With vdW-DF-C09, we obtain for L12 TiIr3(311) (5.8 Å film) (remark: doubtful: it includes the strain energy of another functional's geometry) a specific surface energy of 3.9 J m⁻².